Simulation summary

| compound | symmetry | system | theory | remark | result |
|---|---|---|---|---|---|
| SnSiSe3 | P2_1/c | Sn-on-Se antisite, site 4e at 0.51 0.72 0.81 | r²SCAN+rVV10 with HSE06 band edges | - | charge-state transition level (+/0) referenced to the VBM 0.33 eV; charge-state transition level (+/0) under the CBM 1.88 eV; charge-state transition level (0/-) referenced to the VBM 1.10 eV; charge-state transition level (0/-) under the CBM 1.11 eV; charge-state transition level (-/2-) referenced to the VBM 1.14 eV; charge-state transition level (-/2-) under the CBM 1.07 eV |
| PtFeTi2Sb2 | I-42d | O-for-Sb substitution | r²SCAN with HSE06 band edges | - | charge-state transition level (+/0) referenced to the VBM 0.73 eV; charge-state transition level (+/0) under the CBM 0.87 eV |
| ordered AlSb0.25As0.75 | P-43m | Mg-for-Al substitution | DD-RSH-CAM | further charges may be stable | charge-state transition level (0/-) referenced to the VBM 0.12 eV; charge-state transition level (0/-) under the CBM 1.35 eV |
| perovskite SnBaO3 | - | Al-for-Sn substitution | r²SCAN with HSE06 band edges | - | charge-state transition level (0/-) referenced to the VBM 1.03 eV; charge-state transition level (0/-) under the CBM 1.48 eV |
| In2C3N6 | R-3c | Mg-for-In substitution | r²SCAN with HSE06 band edges | further charges may be stable | charge-state transition level (0/-) referenced to the VBM 0.86 eV; charge-state transition level (0/-) under the CBM 2.51 eV |
| HfSe3 | P2_1/m | Br-for-Se substitution, site 2e at 0.74 0.25 0.45 | HSE06 | - | charge-state transition level (+/0) referenced to the VBM 0.90 eV; charge-state transition level (+/0) under the CBM 0.04 eV |
| Sr7GeN6 | Pbcn | interstitial N | HSE06 | further charges may be stable | charge-state transition level (3+/+) referenced to the VBM 0.13 eV; charge-state transition level (3+/+) under the CBM 2.02 eV; charge-state transition level (+/0) referenced to the VBM 1.35 eV; charge-state transition level (+/0) under the CBM 0.80 eV |
| 1T-HfS2 | P-3m1 | V on Hf's site | HSE06 | - | charge-state transition level (0/-) referenced to the VBM 0.48 eV; charge-state transition level (0/-) under the CBM 1.38 eV |
| Mg5Rb2As4 | Cmcm | Rb vacancy | HSE06 | further charges may be stable | charge-state transition level (0/-) referenced to the VBM 0.06 eV; charge-state transition level (0/-) under the CBM 2.04 eV |
| Bi2La4S9 | Pnma | H interstitial | HSE06 | - | charge-state transition level (+/-) referenced to the VBM 1.03 eV; charge-state transition level (+/-) under the CBM 0.68 eV |
| CaOHCl | P6_3mc | native O interstitial | r²SCAN with HSE06 band edges | - | charge-state transition level (+/0) referenced to the VBM 0.97 eV; charge-state transition level (+/0) under the CBM 5.93 eV; charge-state transition level (0/-) referenced to the VBM 3.23 eV; charge-state transition level (0/-) under the CBM 3.66 eV; charge-state transition level (-/2-) referenced to the VBM 3.59 eV; charge-state transition level (-/2-) under the CBM 3.30 eV |
| BaMg3C4O12 | R32 | Ba vacancy | r²SCAN with HSE06 band edges | further charges may be stable | charge-state transition level (-/2-) referenced to the VBM 2.06 eV; charge-state transition level (-/2-) under the CBM 4.75 eV |